Computed values

Task: estimate the r2SCAN+D3(BJ) result for an Al substitutional on Si (site 1 of 2) in orthorhombic SiAs₂ (1 in 16).
Answer: energy of substitution 0.2 eV